Computed values

We ran r2SCAN+rVV10 on ZnSn3Sb4 [R3m] and found that its antimony 5s occupation number per atom is 1.7, its centroid of the occupied Sb 5s PDOS (EF = 0) is -9.46 eV, its antimony 5p occupation number per atom is 3.6 and its centroid of the occupied Sb 5p PDOS (EF = 0) is -2.83 eV.

When CuIn2PSe2 [I-4m2] is calculated with r2SCAN+rVV10, the copper 3d occupation number per atom is 9.8, the occupied Cu 3d band center relative to the valence band maximum is -1.70 eV, the indium 5s occupation number per atom is 1.0, the occupied In 5s band center relative to the valence band maximum is -6.69 eV, the indium 5p occupation number per atom is 1.6 and the phosphorus 3p occupation number per atom is 3.9.

When LiAcCd2O4 [Cmcm] is calculated with r2SCAN, the cadmium 4d occupation number per atom is 9.9, the occupied Cd 4d band center relative to the valence band maximum is -6.67 eV, the actinium 6d occupation number per atom is 1.2, the occupied Ac 6d band center relative to the valence band maximum is -2.64 eV, the actinium 5f occupation number per atom is 0.5 and the occupied Ac 5f band center relative to the valence band maximum is -2.26 eV.

When Na3Ba2USe6 [C2/m] is calculated with r2SCAN+rVV10, the barium 5p occupation number per atom is 6.0, the occupied Ba 5p band center relative to the valence band maximum is -12.00 eV, the uranium 6d occupation number per atom is 2.6, the uranium 5f occupation number per atom is 2.8, the occupied U 5f band center relative to the valence band maximum is -0.51 eV and the selenium 4p occupation number per atom is 4.9.

We ran r2SCAN on Hf2FeSb [P2_1/m] and found that its antimony 5p occupation number per atom is 3.7 and its centroid of the occupied Sb 5p PDOS (EF = 0) is -3.86 eV.

When NiAs-type AlP [P63/mmc] is calculated with r2SCAN, the aluminum 3p occupation number per atom is 1.8, the phosphorus 3p occupation number per atom is 3.9 and the centroid of the occupied P 3p PDOS (EF = 0) is -3.19 eV.

When C8H13NO3S [P2_1] is calculated with r2SCAN+rVV10, the nitrogen 2p occupation number per atom is 3.7, the occupied N 2p band center relative to the valence band maximum is -4.25 eV, the sulfur 3p occupation number per atom is 1.4 and the occupied S 3p band center relative to the valence band maximum is -7.03 eV.

When YRuPd2B [P4/mmm] is calculated with r2SCAN, the boron 2p occupation number per atom is 2.4 and the centroid of the occupied B 2p PDOS (EF = 0) is -4.43 eV.

We ran r2SCAN on Zr4CuN2 [Cmcm] and found that its zirconium 4d occupation number per atom is 2.8, its centroid of the occupied Zr 4d PDOS (EF = 0) is -2.34 eV, its copper 3d occupation number per atom is 9.6, its centroid of the occupied Cu 3d PDOS (EF = 0) is -3.51 eV, its nitrogen 2p occupation number per atom is 4.1 and its centroid of the occupied N 2p PDOS (EF = 0) is -4.73 eV.

When Rb3LuP2S8 [P21] is calculated with r2SCAN+rVV10, the sulfur 3p occupation number per atom is 4.7 and the occupied S 3p band center relative to the valence band maximum is -2.23 eV.

When GdRu4Sn6 [I-42m] is calculated with r2SCAN, the tin 5s occupation number per atom is 1.4, the centroid of the occupied Sn 5s PDOS (EF = 0) is -7.22 eV, the tin 5p occupation number per atom is 2.5 and the centroid of the occupied Sn 5p PDOS (EF = 0) is -2.77 eV.

We ran r2SCAN+rVV10 on C12H16Cl2O3S [P-1] and found that its sulfur 3p occupation number per atom is 1.4, its occupied S 3p band center relative to the valence band maximum is -6.65 eV, its chlorine 3p occupation number per atom is 5.1 and its occupied Cl 3p band center relative to the valence band maximum is -2.02 eV.